Computed values

The Hᵢ× defect in willemite-II silicon nitride (nitrogen-rich, 28 atoms/cell) was studied in DFT (PBE) (remark: doubtful: it includes the strain energy of another functional's geometry), where its E_f equals 3.29 eV. Within PET-OMAD-S (machine-learned potential), the Hᵢ× defect in HfZr₇N₈ (C2/m, no. 12) (32-atom supercell, referenced to the pure elements) is found to have an E_f of 1.22 eV.